Computed values

Formula, System, Functional, Remark, Lower limit on log10 of the uptake rate on H-terminated Si normalized to that on SiO2 at 400 °C, Lower limit on log10 of the uptake rate on H-terminated Si normalized to that on SiO2 at 500 °C, Lower limit on log10 of the uptake rate on H-terminated Si normalized to that on SiO2 at 600 °C, Upper bound on log₁₀[r_uptake(H-terminated Si)/r_uptake(SiO2)] at T = 400 °C, Upper bound on log₁₀[r_uptake(H-terminated Si)/r_uptake(SiO2)] at T = 500 °C, Upper bound on log₁₀[r_uptake(H-terminated Si)/r_uptake(SiO2)] at T = 600 °C
"Si(100)-(2×1), with one H on each dimer atom versus amorphous SiO2 with 4.1 OH per nm²", "initial uptake of SiHCl3 with no inhibitor, precursor at 10 Pa", transition-state theory on HSE06-D3(BJ)//r2SCAN+rVV10 (no better than guessing on published processes), "r2SCAN+rVV10 missed its lab check on sticking probabilities; first steps on ideal surfaces, not a film's selectivity; one patch of a glass that a learned potential made; the limits are for a further step that takes 1 s or no time; the slab has a lower form; this approach missed its lab check on selectivity", -7.6, -6.3, -5.4, -5.4, -4.4, -3.6